Calculated properties

| compound | symmetry | case | functional | remark | result |
|---|---|---|---|---|---|
| MgAl2O4 spinel | - | aluminum-site sodium, with the pure elements as reservoirs | DFT-HSE06 | not checked against measurements | formation energy with Fermi level in mid gap 5.70 eV; most stable charge with Fermi level in mid gap -2 e; formation energy with Fermi level at valence band top (charge -1) 11.25 eV; formation energy with Fermi level at valence band top (charge -2) 12.88 eV |
| Si vacancy near the HfO2/Si(001) interface | - | 1.7 Å into the Si from interface 1, the upper (001) face of Si against HfO2, at a site bonded to 4 Si | DFT-HSE06 | one site in one model; one charge is only metastable; includes a wider rearrangement of the stack; not converged with the cell's size; this method missed its lab check; includes rebonding | vertical level above valence band of Si (charge 0 to +1) 0.01 eV; relaxation energy after the vertical transition (charge 0 to +1) 1.31 eV; mass-weighted displacement ΔQ between the charge states (+1/0) 16.4 amu^½ Å |
| LuCu4Al8 | I4/mmm | r2SCAN structure | r2SCAN + SOC | - | product ρλ of resistivity and mean free path (constant mean free path, along a) 17.9 ×10⁻¹⁶ Ω m²; product ρλ of resistivity and mean free path (constant mean free path, along c) 15.7 ×10⁻¹⁶ Ω m²; product ρλ of resistivity and mean free path (constant mean free path, from the conductivity's mean over directions) 17.1 ×10⁻¹⁶ Ω m² |
| a-InGaZnO4 model prepared by cooling at 3 K/ps | - | Ga atom (bonded to 5 O; 3.11 Å from the defect) at interstitial H (charge -1; as H on metal; nearest metals Zn at 1.7 Å, In at 2.0 Å, Ga at 2.4 Å, Zn at 3.0 Å and Ga at 3.1 Å) | DFT-r2SCAN | such values missed their lab check; a learned potential made the glass; usually not the lowest form at this charge | quadrupole coupling C_Q of ⁷¹Ga 13.4 MHz; field-gradient asymmetry η 0.23 |